SrFeCoSi2 (I-4m2); BEEF-vdW; near-Fermi-level density of states (DOS, window half-width ≈ 0.2 eV) 0.612 states/eV per atom
hexagonal Fr3SeTe (P-6, #174), Te_Se⁰ defect, supercell size: 30 atoms; DD-r2SCANH; theoretical largest energy gap near the Fermi level 2.617 eV; theoretical occupied-unoccupied gap 2.617 eV
monoclinic S3Sb2 (P21/c, #14), nanosheet, 4 ML; HSE06+D3; conduction band minimum below the vacuum level 3.68 eV
V7Ru (Im-3m), neutral Ru-on-V antisite (next to 2 Ru and 6 V), 32-atom cell; r2SCAN-L; near-Fermi-level density of states (DOS, window half-width ≈ 0.4 eV) 1.231 states/eV per atom
tetragonal Cu2PSe4 (I-42m, #121); PBEsol (remark: without LO-TO splitting); maximum zone-center phonon frequency (no LO-TO splitting) 379 1/cm
orthorhombic AsS3Sc (Pnma, #62), Sn_As defect, substitution level 1/8; HSE06+D3(BJ) (remark: doubtful); theoretical largest energy gap near the Fermi level 0.590 eV
tetragonal Bi2O2Se (I4/mmm, #139), Si_Se defect, substitution level 1/5; HSE06 (remark: doubtful: two programs disagree under PBEsol); maximum local spin moment 0.938 Bohr magnetons
Rb5NaO2Te (P4/mmm), neutral Na vacancy, 36-atom cell; RS-DDH; net spin magnetisation per cell 1 Bohr magnetons; maximum local spin moment 0.573 Bohr magnetons
YRuSn3 (I4mm); r2SCAN; near-Fermi-level density of states (DOS, window half-width ≈ 0.2 eV) 0.377 states/eV per atom
tetragonal MoTa3 (P4/nmm, #129); HSE12s; theoretical band gap Eg 0.00 eV
TiFe2Co5 (I4/mmm), (100) surface, 9.6 Å film; optPBE-vdW (remark: doubtful); magnetization M 1.47 Bohr magnetons per atom
Au4Si, (110)-oriented slab, t ≈ 8 Å, outermost Au atoms replaced with Ag; PBEsol; E_vac − EF 4.04 eV
Pd3InAs (P1), neutral Pd vacancy (site 6 of 6), 30-atom cell; OFR2; near-Fermi-level density of states (DOS, window half-width ≈ 0.4 eV) 0.412 states/eV per atom
orthorhombic HfNiSi3 (Cmmm, #65), (010)-oriented surface, film thickness 10.1 Å; r2SCAN+rVV10; near-Fermi-level density of states (DOS, window half-width ≈ 0.2 eV) 0.443 states/eV per atom
AlGe2O6Ta, nanosheet; TASK; ionisation energy 6.30 eV
PtAu3 (Pmm2), Ni substituting for Au (site 1 of 3), 1 in 24; AM05; near-Fermi-level density of states (DOS, window half-width ≈ 0.4 eV) 0.576 states/eV per atom